DFT results

[scalar-relativistic r2SCAN] S–Sn pair (neutral atoms, isolated), spin treatment: unrestricted, state: lowest found: ⟨S²⟩ at 2 Å = 0.00
[transition-state theory on r2SCAN+rVV10] amorphous SiO2 with 4.1 OH per 100 Å² of surface, (cyclopentadienyl)tris(dimethylamido)hafnium adsorbed on a full inhibitor layer of 1,2,4-triazole (bound by triazole + OH* → C2H2N3* + H2O; 3.4 per nm²), less one molecule per cell,, in-plane cell area 1.45 nm², pressure of the gas 10 Pa (remark: not checked against measurements; one patch of a glass that a learned potential made; the slab has a lower form; with estimated vibrations): log10 of the equilibrium site occupancy (fraction of sites) by the intact molecule at 250 °C, neglecting reactions = -7.2
[HSE06 on r2SCAN geometries] amorphous InGaZnO4 of low density (5.53 g/cm³), 96 O atoms, defect-free, quenched sample 3 (remark: such values missed their lab check; a learned potential made the glass): avg. ¹⁷O QCC magnitude (C_Q, all sites) = 4.10 MHz, ⟨abs(C_Q)⟩ of ¹⁷O over the 54 sites with 3 metal–O bonds each = 5.11 MHz, ⟨abs(C_Q)⟩ of ¹⁷O over the 40 sites with 4 metal–O bonds each = 2.76 MHz
[B3LYP-D4/C-PCM with 12 explicit outer waters] [RhCl(H2O)5]2+ in water, octahedral structure, 2S + 1 = 1: average Rh–Cl bond length = 2.340 Å, mean Rh–O(water) bond distance = 2.060 Å, no. of H-bonds donated to outer H₂O = 9, H-bond count with outer waters (solute as acceptor) = 3
[r2SCAN+rVV10] H-passivated Si(110) (one H per top Si atom) in which 7.2 H/nm² have been swapped for Br, 1.25 nm² supercell (remark: a rebuilt layer, which a real surface needn't reach; from a provisional projection): ICOHP_avg,before of retained Si–Si back bonds for surface Si that ends up bonded to 1 added Br = -5.57 eV, final-state average ICOHP of the unbroken back bonds to Si of surface Si atoms having 1 added Br neighbours = -5.42 eV
[DFT (LDA)] tetragonal (P42/nmc) ZrO2 with Ge on 3.12% of the cation sites and uncompensated vacancies on 3.12% of the O sites, stress-free, one quasi-random Zr31GeO62 cell (remark: the same calculation in r2SCAN+rVV10 missed its lab check): mean static k value at fixed strain = 37.7, lowest eigenvalue of the clamped static dielectric tensor = 23.4, intermediate principal low-frequency dielectric constant at constant strain, ionic plus electronic = 44.1, largest principal low-frequency dielectric constant, clamped (fixed strain) = 45.8
[RPBE//rev-vdW-DF2] cyclo[CH2CH2CH2CH2CHCH] adsorbed on Si-terminated tetragonal WSi2(112) (remark: the same calculation in rev-vdW-DF2 missed its lab check): E_ads (negative if bound) = -0.34 eV, energy of formation from CH4(g) and H2(g) = 5.68 eV
[r2SCAN+rVV10] Ru(0001)-p(2×2)-O (θ = 1/4, hcp sites), surface O atom (bonded to 3 Ru; level with the surface's top heavy atom; one of 4 alike): O-Ru bond distance = 2.00 Å
[r2SCAN+rVV10] HCOOH on a TiN(111) slab whose next N layer is fully exchanged for O, 1.08 intact molecules per nm² (remark: not checked against measurements; an idealized termination; at best metastable, as a reacted form is lower in r2SCAN+rVV10; a bond of the surface opens): adsorption energy E_ads (negative = exothermic) = -0.69 eV
[RPBE ΔSCF on r2SCAN+rVV10 geometries] bare NiSi(010), in the setting Pnma, whose b is the shortest axis, Cr atom (in C5CrO5; bonded to 5 C, and to Si and Ni of the surface) of reacted Cr(CO)6 (split into C5CrO5 (on Ni and Si) and CO (on Ni)), coverage 0.89 per nm² (remark: its lab check passed, but had no case like this; the thin slab distorts; the surface is metastable, as it has a lower form; its calibration, in a metal, may not carry over; other products may be lower; less sure for a transition metal in a compound): chromium 2p3/2 electron binding energy below the Fermi level after calibration against a single experimental peak = 574.62 eV
[DFT-r2SCAN] gold at the coincidence-lattice interface of copper (111) with the (0001) face of β-phase Si3N4, most compressed Cu site, solute density 1/0.50 nm⁻², coincidence cell 9:1, twist 0°, ε(Si3N4) = -0.3%, -0.3% (remark: not checked against measurements; an idealized interface, with no sites tried inside the Si3N4): segregation energy relative to a substitutional site in bulk Cu (negative = favorable segregation) = -0.05 eV
[LAK] Al on N's site in a stack of monoclinic HfO2(010) between TiN(001) electrodes with 7.5 more O per nm², in the electrode's outer plane at interface 1, at a site bonded to 5 Ti, 9.4×10¹³ per cm² (remark: one site in one model; the defect moves or rebonds away from this site; includes another atom's leaving its site): Bader partial charge of Al = 2.55 e
[HISS] Cl-for-O substitution in amorphous In-Zn oxide with 5 In to every 1 Zn, on O site, pre-defect bond distances to Zn/In/In = 1.90/2.09/2.22 Å (remark: a learned potential made the glass; not checked against measurements; one site in one model): O-vacancy filling reaction energy vs. ½Cl2 (q_empty = 0, q_filled = +1, E_F at CBM, favorable below zero) = -4.06 eV, O-vacancy filling reaction energy vs. ½Cl2 (q_empty = +2, q_filled = +1, E_F at CBM, favorable below zero) = -1.27 eV
[transition-state theory on rev-vdW-DF2//r2SCAN+rVV10] amorphous HfO2 with 6.7 OH per nm², tetrakis(tert-butoxo)hafnium adsorbed on a full inhibitor layer of aniline (bound by aniline + OH* → C6H6N* + H2O; 4.2 per nm²), 1.19 nm² cell (remark: not checked against measurements; crowded by its periodic images; one patch of a glass that a learned potential made; with estimated vibrations): log10 of the rate constant for non-dissociative desorption in s⁻¹ at 150 °C = 11.6
[HSE06-D3(BJ)//r2SCAN+rVV10] H-covered Si0.5Ge0.5(100) surface (2×1, 1 H on each dimer atom), etch step (*Ge)2(*GeH)Si(OH) + H2O(g) → (*Ge)(*GeH)Si(OH)2 + *GeH (H2O breaking the Si-Ge back bond), Si center, neighbors before reaction O (1.66 Å), Ge (2.39 Å), Ge (2.39 Å) and Ge (2.46 Å), scission of the 2.39 Å bond, 1.22 nm² cell (remark: not checked against measurements; one random arrangement of the alloy): adsorption energy ΔE_ads of the unreacted species (more negative = more strongly bound) = -0.50 eV, reaction energy ΔE_r (product relative to isolated reactants) = -0.20 eV, reaction energy at the most favourable site found (product relative to separated reactants) = -0.25 eV
[DFT-HSE06] alpha-Al2O3 (R-3c), Al vacancy, charge -2, spin 1/2, about C1 symmetry, nucleus: O with 4 Al at 1.86 to 2.04 Å, 2.5 Å from the atom with the most spin: ¹⁷O HFC principal value A_ii (lowest in magnitude) = 2.30 MHz, intermediate-magnitude principal value of the ¹⁷O hyperfine tensor = 2.41 MHz, principal component of A(¹⁷O) with the largest absolute value = -53.4 MHz, core-polarisation term of the isotropic ¹⁷O HFCC = 15.3 MHz
[r2SCAN on PBEsol geometries] Mo (Im-3m), Mo-site Al impurity at the mixed dislocation (b = 1/2⟨111⟩, character angle 71°), b = 1/2⟨111⟩, line direction ⟨111⟩, slip plane (110), defect spacing of 8.1 Å along the line (remark: this method missed its lab check in other metals): defect–dislocation interaction energy, with attraction counted as positive = 0.46 eV
[rev-vdW-DF2] the reaction (Cp)* → CHCHCHCHCH* on Rh(111) (remark: not checked against measurements): reaction energy for separately adsorbed reactants and products = 0.36 eV
[r2SCAN+rVV10] β-ZrF4(-111) surface, reaction ZrCl* + 3 F* → Zr vacancy + ZrF3Cl(g) at a top Zr atom (originally bonded to 6 F), 1.80 nm² supercell (remark: not checked against measurements): ΔE_des of the etch product = 2.67 eV
[HSE06-D3(BJ)//r2SCAN+rVV10] H-covered Ge(001)-2×1, reaction GeH4(g) + H* → GeH3* + H2(g) (exchange with a surface group; the molecule's Ge atom gives one of its own H atoms to the leaving group, and takes the surface's) at a surface Ge atom, 2.56 nm² cell (remark: not checked against measurements): E_ads of the unreacted molecule (negative = bound) = -0.32 eV, reaction energy ΔE, separated reactants → separated products = -0.53 eV, reaction energy from separated reactants to adsorbed products, before desorption = -0.61 eV, desorption energy of the gaseous product = 0.08 eV
[RPBE on r2SCAN+rVV10 geometries] one Pt atom on free-standing monolayer h-BN with a 21.8° tilt boundary of pentagons and heptagons, with B-B bonds (remark: not checked against measurements): E_b(top→bottom) through the sheet, referenced to the landing site = 3.29 eV, E_a for penetration of the sheet from below, from the landing site = 3.33 eV
[ωB97M-V/C-PCM//B3LYP-D4] aqueous-phase reaction of HF2⁻ with Si(OH)2F-SiH3 (Si cluster model) that breaks the Si-Si bond, plus 3 explicit H2O, etchant conc. 1 M, proceeding associatively (remark: this method missed its lab check; in ωB97M-V/SMD it lies below a neighboring minimum, so is no barrier from that side): Gibbs free energy change at 25 °C from the isolated reactants to the third transition state (transfer of hydrogen) = 38.0 kJ mol⁻¹
[r2SCAN+rVV10] fluorinated β-Ga2O3 (010) surface with an F coverage of 11.6 nm⁻², 1.37 nm² supercell (remark: the surface is metastable, as it has a lower form): VBM position of the slab on the absolute vacuum scale = -8.92 eV, LUMO level of the slab relative to vacuum = -5.59 eV
[HSE06 ΔSCF on r2SCAN+rVV10 geometries] (0001) face of beta-Si3N4 bearing 6.0 NH2 and 6.0 NH species per square nanometre, C atom (in C4H12HfN2; bonded to 3 H and N; one of 4 alike) of the adsorbed product of the step N-H* + N-Hf(NMe2)3* → (N)2Hf(NMe2)2* + HNMe2 (earlier: Hf(NMe2)4 binds at N-H and loses NMe2 as HNMe2), at a coverage of 0.67/nm² (remark: not checked against measurements; the product may have lower forms): C 1s core-level shift with respect to C bound to 3 H and N in gas-phase Hf(NMe2)4 = -1.24 eV